At the scalar-relativistic ωB97M-V level, the N–Ca pair (neutral atoms, isolated) (lowest-energy state found, classical scattering from the repulsive branch, as a function of c.m. collision energy) (remark: not checked against measurements; the basis may hold a barely bound electron too tightly) shows a momentum-transfer cross section (at 300 eV) of 1.17 Å², a momentum-transfer cross section (at 1000 eV) of 0.512 Å² and a momentum-transfer cross section (at 3000 eV) of 0.202 Å².
At the r2SCAN+rVV10 level, one Na atom on free-standing pristine monolayer 1H-WSe2 (where it lands) (remark: this method missed its lab check) shows a distance from the sheet's mid-plane of 3.75 Å.
According to PBEsol ΔSCF on r2SCAN+rVV10 geometries, an S atom (bonded to 2 Si of the surface) of adsorbed atomic S on Si(100)-(2×1), with one OH and one H on each dimer, and every OH on the same side of the row (coverage 0.85 per nm²) (remark: not checked against measurements; a bond of the surface opens) has a core-level S 2p3/2 binding-energy shift (relative to S bonded to 2 H in gaseous H2S) of -3.92 eV.
At the RPBE//r2SCAN+rVV10 level, the removal of one surface atom as GaF3(g) on hydroxylated β-Ga2O3(010), with 5.8 terminal OH and 5.8 bridging OH per nm², after replacing 2.9 OH per nm² by F (1.37 nm² cell) (remark: not checked against measurements; an upper bound) shows a removal energy (at the easiest site found, with any ligands taken from the surface) of 4.27 eV.
At the CCSD(T)//ωB97X-D3(BJ) level, the gas-phase ion-pair formation e⁻ + IrMeCl3 → IrCl3⁻ + CH3⁺ + e⁻ (remark: not checked against measurements; a ground state's spin is unsure) shows a thermochemical threshold energy at 0 K of 8.61 eV.
At the HSE06 ΔSCF on r2SCAN+rVV10 geometries level, a surface Al atom (bonded to 3 N, and to C of the adsorbate; 0.1 Å below the adsorbate-free surface's top heavy atom) beside reacted SiMe4 (split into C3H9Si (on Al and N) and CH3 (on Al)) on clean (10-10)-oriented AlN surface (at a coverage of 1.08/nm²) (remark: its lab check passed, but had no case like this; its calibration, in a metal, may not carry over; other products may be lower) shows a core-level Al 2p3/2 binding energy (from the vacuum level of the adsorbate-free surface, calibrated to one measured line) of 78.15 eV.
According to ωB97M-V/SMD//B3LYP-D4, the first transition state in the aqueous cleavage of the Ti-O bond of Ti(OH)3-OTi(OH)3 (a cluster model of TiO2) by H2O2 (keeping its O-O bond) (3 further explicit waters, etchant at 1 mol/L, a path on which the metal first binds the new group; at this point: Ti-O forms) has a Ti-O Wiberg bond order (bond to the leaving group) of 0.94, an intrinsic atomic orbital charge on the central Ti of 1.52 e, an intrinsic atomic orbital charge on the leaving O of -0.74 e and a Ti-O Wiberg bond order (forming bond) of 0.05.
According to r2SCAN+rVV10, one Kr atom in amorphous phase of SiO2 (at the top of the barrier for crossing a ring of 7 Si and 7 O at one periodic cell's bottleneck, centred 2.11 Å from the nearest atom of the undisturbed structure, closest gas–glass contact Kr–O 2.77 Å) (remark: a learned potential made the glass) has a harmonic wavenumber of the guest with the glass held still (highest mode) of 180 cm-1 and a harmonic wavenumber of the guest with the glass held still (2nd highest mode) of 130 cm-1.
At the PBE0-D3(BJ)/SMD//B3LYP-D4 level, H3O⁺-mediated Si–O bond hydrolysis in Si(CH3)3–OSiH3 (low-k SiCOH cluster model) in aqueous solution (3 added explicit waters, c(etchant) = 1 mol/L, associative path instead of the lowest path located) (remark: this method missed its lab check; probably too high, as the hydronium must stay beside the bond) shows a Gibbs energy barrier at 25 °C (largest rise from the reactants or any minimum reached first) of 105.6 kJ/mol.
According to rev-vdW-DF2 on r2SCAN+rVV10 geometries, one CO molecule in amorphous Si40O40N18C10H14 cell representing SiOCN with 11 at.% H (remark: not checked against measurements; the glass is a bond-switching model; for the intact gas, which may also react with the glass) has a solution energy at the lowest site (from the free gas, negative if bound, median over 5 cells) of -0.34 eV.
At the r2SCAN+rVV10 level, the reaction O-H* + SiMe3(NMe2) → O-SiMe3* + HNMe2 (first ligand exchange) on GaN(0001), with OH on three in four of the top Ga atoms and H2O on the rest (1.05 nm² cell) (remark: this method missed its lab check on barriers; a lower path may exist; the polar slab has an unscreened field) shows an activation barrier (from the adsorbed state) of 1.24 eV, a transition-state energy (relative to the separated reactants) of 0.58 eV, a reverse barrier (from the adsorbed products) of 1.53 eV and an overall barrier (largest rise from any state to a later one, desorption included) of 1.24 eV.
At the ωB97M-V/SMD//B3LYP-D4 level, aqueous-phase scission of the indium–nitrogen bond in In(OH)F(H2O)-NHIn(OH)2(H2O) (a molecular model for InN) by the OH⁻ ion (with 3 extra water molecules treated explicitly, 1 mol L⁻¹ etchant, via hydrolysis) (remark: this method missed its lab check; includes the metal's uptake of water; the metal may hold too few waters; forms with a further bridge, which can be much lower, were left out) shows an electronic energy of the reactant complex relative to the separated reactants of -149.9 kJ/mol, an electronic energy of the transition state relative to the separated reactants (In-N breaks) of -84.2 kJ/mol and an electronic energy of the product complex relative to the separated reactants of -128.6 kJ/mol.
At the optB88-vdW//rev-vdW-DF2 level, *CH3OH → *CH3 + *OH on the Si-terminated (112) facet of tetragonal-phase MoSi2 (remark: not checked against measurements) shows a reaction energy (each species adsorbed separately) of -2.25 eV.
At the r2SCAN+rVV10 level, a Cl atom (in Cl3Si; bonded to Si; one of 3 alike) of the adsorbed product of the step N-H* + SiCl4 → N-SiCl3* + HCl on β-Si3N4(0001) (6.0 NH2/nm², 6.0 NH/nm²) (at a coverage of 0.67/nm²) (remark: the product may have lower forms) shows a bond length Cl-Si of 2.05 Å and a height above the adsorbate-free surface's top heavy atom of 2.5 Å.
According to r2SCAN+rVV10//rev-vdW-DF2, SiH2CH3* → SiHCH3* + H* on Ru(0001) (remark: not checked against measurements; a bond is so stretched that an adsorbate may be little more than its pieces) has a reaction energy (each species adsorbed separately) of -0.13 eV.
At the B3LYP-D4/C-PCM with no outer waters level, aqueous [Ni(C5H10NO2S)(H2O)3]⁺ (octahedral, triplet, ligand bound by 1 amine N, 1 carboxyl O and 1 thioether S; ligand, in any protonation state: L-methioninate) shows a O-H bond length of the most positive H of 0.971 Å, a zero-point energy of 608.2 kJ/mol and a coordination number of Ni of 6.